DFT results

At the GGA-PBEsol level, hafnium zirconium niobium oxide (Hf<sub>2</sub>ZrNbO<sub>8</sub>) (No. 25) (+2% strain along [100], no Poisson relaxation) shows a ΔE vs. the undeformed cell of 4.927 meV per atom and a tension-positive uniaxial stress of 7.685 GPa.

At the MACE-MPA-0 (machine-learned potential) level, Ba3Al2TiO8 (Cm) (-1% biaxial strain in the (001) plane) shows a ΔE vs. the undeformed cell of 1.162 meV per atom and an average of the two in-plane principal stresses (tension taken as positive) of -1.201 GPa.

At the PBE+D3 level, Li2O (Fm-3m) (+2.4% biaxial strain in the (110) plane) shows a ΔE vs. the undeformed cell of 5.423 meV per atom and an average of the two in-plane principal stresses (tension taken as positive) of 4.099 GPa.

At the rigid-ion Morse (force field) level, magnesium zinc oxide (MgZn<sub>7</sub>O<sub>8</sub>) (No. 6) (under biaxial strain of -0.8% in the (010) plane) shows a ΔE vs. the undeformed cell of 0.670 meV per atom and an average of the two in-plane principal stresses (tension taken as positive) of -1.106 GPa.